DFT results

C32H24N2O2 (C2, no. 5) by r2SCAN+rVV10 => number of 2p electrons per carbon atom in filled states 2.8, occupied C 2p band center relative to the valence band maximum -4.74 eV, number of 1s electrons per hydrogen atom in filled states 0.7, occupied H 1s band center relative to the valence band maximum -5.69 eV, number of 2p electrons per oxygen atom in filled states 4.5, occupied O 2p band center relative to the valence band maximum -3.83 eV
CrMnAl4 (P4/mmm, no. 123) by DFT-r2SCAN => number of 3d electrons per chromium atom in filled states 5.3, occupied Cr 3d band centre relative to E_F -1.98 eV, number of 3d electrons per manganese atom in filled states 5.9, occupied Mn 3d band centre relative to E_F -2.50 eV, number of 3p electrons per aluminum atom in filled states 2.2, occupied Al 3p band centre relative to E_F -4.08 eV
Ba7Bi2SbO2 (I4/mmm, no. 139) by r2SCAN+rVV10 => number of 5p electrons per barium atom in filled states 5.9, occupied Ba 5p band centre relative to E_F -14.79 eV, number of 6s electrons per bismuth atom in filled states 1.8, occupied Bi 6s band centre relative to E_F -10.78 eV, number of 6p electrons per bismuth atom in filled states 4.8, occupied Bi 6p band centre relative to E_F -2.28 eV
CuZn2MnS4 (I-42m, no. 121) by DFT-r2SCAN => number of 3p electrons per sulfur atom in filled states 5.1, occupied S 3p band centre relative to E_F -3.31 eV
LaFeGe2 (Cmmm, no. 65) by DFT-r2SCAN => number of 5d electrons per lanthanum atom in filled states 2.2, occupied La 5d band centre relative to E_F -2.73 eV, number of 4f electrons per lanthanum atom in filled states 0.2, occupied La 4f band centre relative to E_F -1.69 eV, number of 3d electrons per iron atom in filled states 6.8, occupied Fe 3d band centre relative to E_F -2.71 eV
PdPt2Cu (R-3m, no. 166) by DFT-r2SCAN => number of 4d electrons per palladium atom in filled states 9.3, occupied Pd 4d band centre relative to E_F -2.58 eV, number of 5d electrons per platinum atom in filled states 9.0, occupied Pt 5d band centre relative to E_F -3.30 eV, number of 3d electrons per copper atom in filled states 9.8, occupied Cu 3d band centre relative to E_F -2.29 eV
B2 RbI by r2SCAN+rVV10 => number of 4p electrons per rubidium atom in filled states 6.0, occupied Rb 4p band center relative to the valence band maximum -10.11 eV, number of 5p electrons per iodine atom in filled states 5.7, occupied I 5p band center relative to the valence band maximum -0.95 eV
C9H14N2O7 (P21) by r2SCAN+rVV10 => number of 2p electrons per carbon atom in filled states 2.5, occupied C 2p band center relative to the valence band maximum -5.31 eV, number of 1s electrons per hydrogen atom in filled states 0.6, occupied H 1s band center relative to the valence band maximum -5.78 eV, number of 2p electrons per oxygen atom in filled states 4.7, occupied O 2p band center relative to the valence band maximum -3.46 eV
GdNi2GeSi (I4mm) by DFT-r2SCAN => number of 4s electrons per germanium atom in filled states 1.4, occupied Ge 4s band centre relative to E_F -9.36 eV, number of 4p electrons per germanium atom in filled states 3.1, occupied Ge 4p band centre relative to E_F -3.50 eV, number of 3p electrons per silicon atom in filled states 3.0, occupied Si 3p band centre relative to E_F -3.62 eV
PbSe (P63mc, no. 186) by r2SCAN+rVV10 => number of 6s electrons per lead atom in filled states 1.9, occupied Pb 6s band center relative to the valence band maximum -7.85 eV, number of 6p electrons per lead atom in filled states 1.6, number of 4p electrons per selenium atom in filled states 4.6, occupied Se 4p band center relative to the valence band maximum -2.67 eV
LaMn2CmO6 (Pmc21, no. 26) by r2SCAN+U => occupation number n_6d per Cm atom 1.2, ε_6d − E_VBM (Cm, occupied states) -4.27 eV, occupation number n_5f per Cm atom 7.1, ε_5f − E_VBM (Cm, occupied states) -1.88 eV, number of 2p electrons per oxygen atom in filled states 4.9, occupied O 2p band center relative to the valence band maximum -3.73 eV
La12Ni5Ga (Immm, no. 71) by DFT-r2SCAN => number of 4s electrons per gallium atom in filled states 1.3, occupied Ga 4s band centre relative to E_F -5.78 eV, number of 4p electrons per gallium atom in filled states 2.3, occupied Ga 4p band centre relative to E_F -1.18 eV